optB86b-vdW gives a neutral lanthanum antisite on the ruthenium site (La_Ru) in RuNiLaGe₂ [I4̄m2, no. 119] (25-atom simulation cell) a DOS within ~0.4 eV of EF of 0.569 states/eV per atom.
r²SCAN predicts that a vanadium atom occupying a ruthenium lattice site in B20 ruthenium monosilicide (sublattice concentration 1/16) has a substitutional energy of 0.3 eV.
r²SCAN gives the (110) face of AlFe₃V₂ [P4/mmm, no. 123] (8.0 Å thick) (remark: doubtful) a DOS within ~0.2 eV of EF of 0.787 states/eV per atom, a spin polarization around the Fermi energy of -20.74 % and a maximum site-projected spin moment of 2.623 μB.
r²SCAN gives the (001) surface of Mg3IrCu [Cmcm] (8.9 Å film) an electron work function of 3.9 eV.